First-principles data

* TaMo in Pm-3m: r2SCAN volume 16.7 Å^3/atom
* ordered Hf0.25Ti0.75Si2 in Pmm2: PET-OMAD-S (machine-learned potential) volume 14.4 Å^3/atom
* YAgO3 in P63cm, at 4 GPa: PET-OMat-S (machine-learned potential) volume 13.6 Å^3/atom
* Ga3PAs2 in Imm2: PET-OMat-S (machine-learned potential) volume 22.8 Å^3/atom